Calculated properties

When the dissociative (e,2e) ionization of gas-phase WO₂(OH) to OH⁺ and neutral WO₂ is calculated with CCSD(T)//ωB97X-D3(BJ) (remark: not checked against measurements), the thermochemical onset at 0 K is 18.15 eV.
We ran B2GP-PLYP-D3(BJ)//ωB97X-D3(BJ) on the gas-phase dissociative ionization e⁻ + AuCl(PMe3) → AuCl + PMe3⁺ + 2 e⁻ (remark: not checked against measurements) and found that its thermochemical onset at 0 K is 10.98 eV.
We ran CCSD(T)//ωB97X-D3(BJ) on the gas-phase dissociative ionization e⁻ + HfOBr → HfO + Br⁺ + 2 e⁻ (remark: not checked against measurements) and found that its thermochemical onset at 0 K is 15.12 eV.
When the gas-phase dissociative electron attachment e⁻ + GeMe(OH) → Ge(OH) + CH3⁻ is calculated with ωB97M-V//ωB97X-D3(BJ) (remark: not checked against measurements), the thermochemical onset at 0 K is 2.73 eV.
We ran ωB97M-V//ωB97X-D3(BJ) on the gas-phase dissociative ionization e⁻ + Au(PMe3) → Au⁺ + PMe3 + 2 e⁻ (remark: not checked against measurements; unsure, as CCSD(T) disagrees) and found that its thermochemical onset at 0 K is 10.13 eV.
We ran PBE0-D3(BJ)//ωB97X-D3(BJ) on the gas-phase dissociative electron attachment e⁻ + CaF → Ca + F⁻ (remark: not checked against measurements) and found that its thermochemical onset at 0 K is 2.30 eV.
When the gas-phase dissociative electron attachment e⁻ + Me2SO2 → CH3SO2 + CH3⁻ (parent molecule: dimethyl sulfone) is calculated with ωB97M-V//ωB97X-D3(BJ) (remark: not checked against measurements), the thermochemical onset at 0 K is 2.95 eV.
When the gas-phase dissociative electron attachment e⁻ + GeH(OH)3 → GeH(OH)2⁻ + OH is calculated with PBE0-D3(BJ)//ωB97X-D3(BJ) (remark: not checked against measurements), the thermochemical onset at 0 K is 2.52 eV.
We ran B2GP-PLYP-D3(BJ)//ωB97X-D3(BJ) on the gas-phase dissociative electron attachment e⁻ + SiF(OH)3 → SiF(OH)2⁻ + OH (remark: not checked against measurements) and found that its thermochemical onset at 0 K is 4.27 eV.
When the gas-phase dissociative electron attachment e⁻ + SiH2F(NsBu2) → SiH2(NsBu2)⁻ + F is calculated with PBE0-D3(BJ)//ωB97X-D3(BJ) (remark: not checked against measurements), the thermochemical onset at 0 K is 5.32 eV.
We ran B2GP-PLYP-D3(BJ)//ωB97X-D3(BJ) on the gas-phase ion-pair formation e⁻ + InMe2Ph → InMePh⁺ + CH3⁻ + e⁻ (remark: not checked against measurements) and found that its thermochemical onset at 0 K is 8.44 eV.
When the gas-phase dissociative ionization e⁻ + NbO(OMe) → NbO⁺ + OCH3 + 2 e⁻ is calculated with ωB97M-V//ωB97X-D3(BJ) (remark: not checked against measurements), the thermochemical onset at 0 K is 11.15 eV.